Computed values

BaPb2Sn3O9 (space group P4/mmm) by DFT-PBE (remark: doubtful) -> hole mass (harmonic mean over directions) 1.345 m_e
Na2V2O3S3 (space group R3, #146), cell parameters taken from Na2Ta2O3S3 by DFT-PBE -> density of states within about 0.2 eV of the Fermi level 0.545 states/eV per atom, spin polarisation near the Fermi level 52.72 %, largest spin moment on one atom 1.161 μB
Cd2AlIn3O8 (space group R-3m, #166), (0001) in-plane biaxial strain of +3.6% by DFT-PBE -> lattice constant a 6.740 Å, lattice constant c 15.08 Å, density 6.083 g/cm³, mean distance to the nearest neighbour 2.106 Å, shortest distance from O to its first shell of neighbours 2.021 Å, longest distance from O to its first shell of neighbours 2.315 Å
RuGe2 (space group Cmce, #64), (001) in-plane biaxial strain of +2% by DFT-PBEsol -> volume 16 Å³ per atom